Simulation summary

Ir5Zn2GeB2 (No. 127)
functional: a learned potential, Reuss's bound at 300 K, on a structure that the potential relaxed and DFT didn't
MLIP-predicted bulk modulus (Reuss average) at 300 K: 252.4 GPa

BaEuS6 (P-4)
functional: PET-OMat, Reuss's bound at 300 K (on a structure that the potential relaxed and DFT didn't)
MLIP-predicted bulk modulus (Reuss average) at 300 K: 31 GPa

La4Pb3 (No. 220)
functional: a learned potential, Reuss's bound at 300 K, on a structure that the potential relaxed and DFT didn't
MLIP-predicted bulk modulus (Reuss average) at 300 K: 50.8 GPa

TbPd2SiP (I4mm)
functional: a learned potential, Reuss's bound at 300 K, on a structure that the potential relaxed and DFT didn't
MLIP-predicted bulk modulus (Reuss average) at 300 K: 140.9 GPa

HfOs2P2 (No. 164)
functional: PET-OMAD, Reuss's bound at 300 K, on a structure that the potential relaxed and DFT didn't
MLIP-predicted bulk modulus (Reuss average) at 300 K: 207.3 GPa